Simulation summary

At the r2SCAN meta-GGA level, HfO2 [#29] (polar orthorhombic structure with a > c > b, (110) plane sheared in the [001] direction, all other stresses relaxed to zero) shows a strain normal to the plane (at 9.2% shear strain) of 0.4 %.